LDA gives a 5-layer stack of InSe in AbbA BccB AbbA BccB CaaC stacking (sites lettered from the bottom, anions in capitals) (remark: not checked against measurements) a spacing between the facing atomic planes of layers 1 and 2 (from the bottom) of 2.869 Å, a spacing between the facing atomic planes of layers 2 and 3 (from the bottom) of 2.872 Å, a spacing between the facing atomic planes of layers 3 and 4 (from the bottom) of 2.872 Å and a spacing between the facing atomic planes of layers 4 and 5 (from the bottom) of 2.869 Å.
optB86b-vdW gives a 4-layer stack of WSi2N4 in AbBcBbA CaAbAaC AbBcBbA BcCaCcB stacking (sites labeled bottom to top, uppercase for anions and lowercase for cations) (remark: not checked against measurements) a spacing between the facing atomic planes of layers 1 and 2 (from the bottom) of 2.988 Å, a spacing between the facing atomic planes of layers 2 and 3 (from the bottom) of 2.989 Å and a spacing between the facing atomic planes of layers 3 and 4 (from the bottom) of 2.988 Å.
optB86b-vdW gives a 5-layer stack of H-MoTe2 in AbA BcB CaC BcB AbA stacking (sites labeled bottom to top, uppercase for anions and lowercase for cations) (remark: not checked against measurements; sensitive to the choice of valence shells) a spacing between the facing atomic planes of layers 1 and 2 (from the bottom) of 3.445 Å, a spacing between the facing atomic planes of layers 2 and 3 (from the bottom) of 3.449 Å, a spacing between the facing atomic planes of layers 3 and 4 (from the bottom) of 3.449 Å and a spacing between the facing atomic planes of layers 4 and 5 (from the bottom) of 3.445 Å.